Simulation summary

| formula | space group | system | method | remark | result |
|---|---|---|---|---|---|
| the reactant complex of the gas-phase protolysis In(CH3)3 + H2O2 → In(CH3)2(OOH) + CH4 | - | singlet | ωB97X-D3(BJ) | - | entropy at 298 K and 1 bar relative to the separated reactants -149.0 J/(mol K); total Hirshfeld charge on the first reactant's atoms -0.11 e |
| hexagonal lanthanum(III) oxide | - | Ge_La–N_O center, charge state +1, total spin 1/2, O site with CN = 4 (avg. O–La 2.39 Å), point group ≈ C1 | r²SCAN on HSE06 geometries | this charge is never the stable one | net spin on all the Ge atoms 0.00 electrons; net spin on all the La atoms 0.01 electrons; net spin on all the N atoms 0.80 electrons; net spin on all the O atoms 0.19 electrons |
| surface site with coordination number 5 on α-AlF3(01-12) | - | ligand transfer F* + HBr → Br* + HF, which hands Br to a top Al atom (originally bonded to 5 F), surface area of 1.92 nm² per cell | rev-vdW-DF2//r²SCAN+rVV10 | not checked against measurements | energy of the most strongly bound state found (relative to the separated reactants) -1.06 eV |
| gaseous YCl3(PMe3) | - | name: trichloro(trimethylphosphine)yttrium | binary-encounter-Bethe (BEB) theory on Hartree-Fock orbitals with an ωB97M-V threshold | not checked against measurements | total electron-impact ionization cross section at 12 eV 0.343 Å²; total electron-impact ionization cross section at 15 eV 3.37 Å²; total electron-impact ionization cross section at 20 eV 9.21 Å²; total electron-impact ionization cross section at 30 eV 17.2 Å²; total electron-impact ionization cross section at 50 eV 23.5 Å²; total electron-impact ionization cross section at 70 eV 24.7 Å² |
| Si dangling bond (backed by two N and one O) near the interface of SiO2 on Si3N4 | - | 0.7 Å into the amorphous Si3N4 from interface 2, total charge +1, reaction: Si-H → bare Si + H on a nearby anion | DFT (r2SCAN) | one path at one site in one model; the reactants have a lower arrangement; not checked against measurements | energy of the initial state relative to the neutral passivated site alone and a hole at the valence edge of amorphous Si3N4 0.44 eV |
| gaseous NiH(dmamp) | - | name: (1-dimethylamino-2-methyl-2-propoxo)hydridonickel | binary-encounter-Bethe (BEB) theory on Hartree-Fock orbitals with an ωB97M-V threshold | not checked against measurements; its ionization threshold is unsure | peak total electron-impact ionization cross section 20.9 Å²; electron energy at the peak of the ionization cross section 86 eV |
| Nb3Al | Pm-3n | free-standing 0.49 nm thick (111) film, 7 atomic layers, both faces Al-terminated, 300 K, current along [10-1], by projection on atomic spheres | DFT (r2SCAN) | - | share of the ballistic conductance (layer 7 from the top, Al) 1.2 % |
| magnesium monoxide | Fm-3m | Ni_Mg, charge +1, spin 1/2, about D4h symmetry, nucleus: Mg with 6 O at 2.07 to 2.31 Å, 4.25 Å from the atom with the most spin, mean of 4 alike | r²SCAN on HSE06 geometries | - | quadrupole coupling eQVzz/h of ²⁵Mg 6.97 MHz; net spin on the atom (in its Voronoi cell) 0.001 electrons |
| rock-salt tantalum(IV) carbide | Fm-3m | Ag_Ta | DFT-PBEsol | not checked against measurements | change in formation energy at a hydrostatic volume change of -1.5% 101 meV; change in formation energy at a hydrostatic volume change of +1.5% -104 meV; change in formation energy at -2% biaxial strain in the (001) plane 175 meV; change in formation energy at +2% biaxial strain in the (001) plane -267 meV; change in formation energy at -1% strain under uniaxial stress along [100] 42 meV; change in formation energy at +1% strain under uniaxial stress along [100] -57 meV |
| interstitial H near the interface of nitrided SiO2 on Si0.75Ge0.25(110) strained to Si | - | 5.1 Å into the amorphous SiO2 from interface 2, bonded to 1 O at charge +1, bonded to 1 Si at charge -1, Fermi level at the VBM of Si0.75Ge0.25, against H2 molecules | DFT (r2SCAN) | one site in one model; its depth differs with its charge; not checked against measurements | formation energy (charge +1) 1.15 eV; formation energy (charge -1) 1.52 eV |
| amorphous La2Si2O7 | - | reaction Si-O + H2 → Si-H + H-O of one molecule with one Si-O bond, at one 1.61 Å bond picked as typical, with the attacked Si bonded to 4 O, and the leaving O to 1 Si and 2 La at angles of 100° and 143° to the bond | r²SCAN on r²SCAN+rVV10 geometries | not checked against measurements; a learned potential made the glass; the search is unsure in glasses with a metal | energy of the molecule beside the bond before it reacts (relative to the free gas and the empty glass) 0.82 eV |
| amorphous In-Ga mixed oxide with a molar In-to-Ga ratio of 2:1 | - | O atom (bonded to 4 In; 3.20 Å from the defect) at interstitial H (charge -1; as a hydroxyl; nearest metals In at 2.5 Å, In at 2.7 Å, In at 2.7 Å, In at 2.7 Å and In at 2.8 Å) | HSE06 on r²SCAN geometries | such values missed their lab check; a learned potential made the glass; metals trap two of the electrons, and in HSE06 such forms are almost never as stable as charge +1; includes a lasting rearrangement of the glass | quadrupole coupling C_Q of ¹⁷O -3.82 MHz |